Calculated properties

Within PBE, MnRbCsH₆ (space group F-43m) is found to have a total magnetic moment per atom of 0.33 Bohr magnetons per atom.

Within PBEsol, NbV₂TiO₈ (space group Pm) ([001] axis strained by +3%, remaining dimensions unchanged) (remark: doubtful: a control may not isolate what it is meant to, or may not be quite as described) is found to have an average nearest-neighbor distance of 1.851 Å, a shortest Nb–neighbor distance in the first coordination shell of 1.841 Å and a longest Nb–neighbour distance in the first coordination sphere of 1.993 Å.